1. a free-standing (010) film of 4 cation layers cut from polar orthorhombic (Pca21) HfO2, polar axis c, with 2 × (O replaced by 2 F) on each face per 26 Å² cell: r²SCAN on r²SCAN+rVV10 geometries (remark: not checked against measurements; it may have no barrier to the lower form; only metastable) surface formation energy (mean of both faces, relative to the crystal and free HF and H2O at 0 K) -1.0 J/m2, relative energy (references: monoclinic P21/c bulk, free HF and free H$_{2}$O, 0 K) -348.2 meV per cation, ΔE$_{rxn}$ per O exchanged for 2 F (clean-slab reference, HF consumed, H$_{2}$O formed, negative if favored) -2.516 eV, absolute difference in E$_{vac}$ between the top and bottom surfaces 2.32 eV
2. free-standing ZrO$_{2}$ slab (parent phase: monoclinic P21/c, orientation: (110), cation layers: 8), after in-plane lattice relaxation, areas referred to the as-cut slab, bare surfaces: HSE06 on r²SCAN+rVV10 geometries (remark: not checked against measurements) surface formation energy (mean of both faces) 1.3 J/m2, energy above the bulk monoclinic (P21/c) polymorph 400.5 meV per cation, absolute difference in E$_{vac}$ between the top and bottom surfaces 0.00 eV
3. slab model of the tetragonal Hf$_{0.5}$Zr$_{0.5}$O$_{2}$ (110) surface (P42/nmc, free-standing, 4 cation layers), indexed on a 3.6 × 3.6 × 5.2 Å cell, Hf and Zr in alternate planes, in-plane lattice relaxed, with areas as cut, bare, held to its symmetry: PBEsol in Quantum ESPRESSO on r²SCAN+rVV10 geometries (remark: not checked against measurements; keeps its phase only while its symmetry is held) surface formation energy (mean of both faces) 2.0 J/m2